Calculated properties

- the gas-phase reaction Lu(OMe)3 → Lu(OMe)2 + OMe: a collision-limit estimate on r2SCAN-D4//PBE0-D3(BJ) (remark: not checked against measurements) log10(k∞,max/s⁻¹) at 200 °C -27.9, log10(k∞,max/s⁻¹) at 300 °C -19.7, log10(k∞,max/s⁻¹) at 400 °C -14.0